With DFT (r2SCAN), we obtain for Cd replacing Si in C40 CrSi₂ [#180] (1 of 18 replaced) a net μ_spin per cell of 2 μB and a largest single-site spin moment (m_max) of 0.874 μB.
Calculations on a neutral missing Bi atom in monoclinic RhBi₄ [#12] (rhodium-rich, 30 atoms/cell) with hybrid DFT (HSE06) (remark: doubtful: it includes the strain energy of another functional's geometry) yield a defect formation enthalpy ΔHf of 0.44 eV.
With LDA+SOC, we obtain for tetragonal UPS (100) [#129] (film thickness 7.4 Å) (remark: doubtful) a work function φ of 4.20 eV.
With MACE-MPA-0+D3(BJ) (machine-learned potential), we obtain for monoclinic Mg₂Zn₃S₄O [#5] an aggregate shear-wave velocity VS of 2.690 km s⁻¹ and a Debye temperature (elastic) of 340.6 K.
With DFT (PBEsol), we obtain for monoclinic SmNbO₄ [#15] a minimum interatomic distance of 1.856 Å.
Calculations on cubic ScIrCoIn [#216] with hybrid DFT (HSE06) yield a DOS within ~0.4 eV of EF of 0.222 states/eV per atom.
Calculations on a neutral missing La atom in hexagonal La₂AgSi₃ [#187] (vs. pure elements, 24 atoms/cell) with hybrid DFT (HSE06) (remark: doubtful: it includes the strain energy of another functional's geometry) yield a defect formation enthalpy ΔHf of 4.96 eV.
With vdW-DF2, we obtain for rhombohedral Y₂CI₂ [#166] (remark: doubtful: it includes the strain energy of another functional's geometry) a formation energy of -1.23 eV per atom.
With MS0, we obtain for neutral O in an interstitial position in monoclinic Y₂Sc₃GaN₆ [#12] (vs. pure elements, 36 atoms/cell) (remark: doubtful: it includes the strain energy of another functional's geometry) a defect formation enthalpy ΔHf of -0.75 eV.
Calculations on a neutral Rh vacancy (next to 10 Rh and 2 V) in VRh7 [Fm-3m] (32-atom cell) with SCAN+rVV10 yield a DOS within ~0.4 eV of EF of 1.061 states/eV per atom.
With DFT (PBEsol), we obtain for tetragonal IrRh₂Pt [#123] a formation energy of -0.05 eV per atom.
Calculations on tetragonal Sc₃Pd₂ (100) [#127] (film thickness 7.3 Å) with BLYP yield a DOS within ~0.2 eV of EF of 1.327 states/eV per atom.
Calculations on a neutral Se vacancy (next to 1 Al) in a sheet of InAlSe3 (45-atom cell) with MS1 (remark: doubtful) yield a CBM depth below vacuum of 4.39 eV.
Calculations on monoclinic Mg₂Nb₂O₇ (110) [#12] (film thickness 15.5 Å) with mTASK yield a CBM depth below vacuum of 3.00 eV.
Calculations on a neutral Te-on-Se antisite (site 2 of 4) in Pb6SnSe4Te3 [Cm] (42-atom cell, from the pure elements) with DFT (r2SCAN) yield a defect formation enthalpy ΔHf of 0.36 eV.
Calculations on La2Pt2Mg [P4/mbm] with PET-OMAD-S (machine-learned potential) yield a polycrystalline shear modulus in the Voigt-Reuss-Hill approximation of 15.87 GPa, an E_Hill of 44.38 GPa, a single-crystal elastic constant C11 of 77.55 GPa, a single-crystal elastic constant C12 of 67.72 GPa, a single-crystal elastic constant C13 of 66.27 GPa and a single-crystal elastic constant C33 of 111.8 GPa.